CuGaGe (110) [F-43m, cubic], d_slab = 8.2 Å | PBEsol | surface energy γ 0.87 J/m²